Crystal; Symmetry; Case; Functional; Remark; Mean electron effective mass [electron masses]
SbH4I; P4/nmm; -; rev-vdW-DF2; -; 0.67
ordered Rb0.5K0.5ZnP; P-3m1; -; r2SCAN+rVV10; doubtful; 0.45
Rb2RuI6; Fm-3m; -; HSE06; doubtful: the run may have ended in a false, metastable or unconverged electronic or spin state; 1.45
WSTe; R3m; sheet, 1 layer; HISS; doubtful; 0.55
Cu3Sc2AlSiSe8; P-4; -; r²SCAN; -; 0.65
Sr3Pb5O8; Cm; -; rev-vdW-DF2; -; 0.33
B3PAsSb; Cm; -; GGA-PBEsol; -; 0.29
SnCl2; C2/m; sheet, 1 layer; r2SCAN+rVV10; -; 0.57